r2SCAN+rVV10 run on amorphous B59Al35Zn6 oxide (remark: a learned potential made the glass) finished: material density = 2.599 g cm⁻³, E-modulus = 75.5 GPa, mean cation coordination number = 3.72, average bond length = 1.614 Å, per-atom formation energy = -2.70 eV per atom
r2SCAN with HSE06's shift run on a-SiO2–K2O–Na2O (66.7 mol% SiO2, 20 mol% K2O, 13.3 mol% Na2O) (remark: a learned potential made the glass) finished: calculated Tauc band gap = 5.35 eV, n at 633 nm = 1.497
r2SCAN+rVV10 run on a-SiO2–Al2O3–TiO2 (69.5 mol% SiO2, 19.8 mol% Al2O3, 10.8 mol% TiO2) (remark: a learned potential made the glass) finished: material density = 2.506 g cm⁻³, E-modulus = 78.0 GPa, mean cation coordination number = 4.15, average bond length = 1.701 Å, per-atom formation energy = -3.02 eV per atom
a learned potential run on a-Ge20Sb24S56 (at.%) finished: mass density ρm = 3.676 g cm⁻³, total atom concentration = 35.88 atoms/nm³, mean coordination number (MCN) = 2.675
r2SCAN with HSE06's shift run on amorphous Ge25S25Se25Te25 (remark: a learned potential made the glass; this method failed a lab check: Tauc gap, between like materials) finished: calculated Tauc band gap = 1.24 eV
r²SCAN run on amorphous Ni50B33Ta17 (remark: a learned potential made the glass) finished: material density = 10.37 g cm⁻³, average CN = 11.4, average bond length = 2.414 Å, per-atom formation energy = -0.240 eV per atom
r²SCAN run on amorphous Fe72Nb16B12 alloy (at.%) (remark: a learned potential made the glass) finished: material density = 7.730 g cm⁻³, average CN = 12.3, average bond length = 2.580 Å, per-atom formation energy = 0.0688 eV per atom
r2SCAN+D3 run on a-As29S71 (at.%) (remark: a learned potential made the glass) finished: calculated band gap excluding tail states = 2.10 eV